Task: estimate the DFT (LDA) result for the (11-20) surface of InBi (P-6m2) (15.4 Å film).
Answer: work function Φ 4.0 eV

Task: estimate the PBEsol+DMFT result for the (001) surface plane of FeF2 (iron(II) fluoride) (Pbcn) (t_film = 9.8 Å) (remark: not the ground state).
Answer: largest screened d-shell local moment in the paramagnetic phase 3.911 μB and highest instantaneous on-site magnetic moment of the d electrons 3.925 μB

Task: estimate the DFT-r2SCAN result for the neutral point defect H_i in Mg2Ni3In3 (P63/mcm) (supercell of 32 atoms).
Answer: largest displacement magnitude among host-lattice atoms 0.223 angstrom

Q: What does r²SCAN+D4 give for a Na3Sr3Sb2Bi(10-10) slab (P-62m) (t_film = 21.3 Å)?
A: The CBM depth below vacuum is 2.1 eV.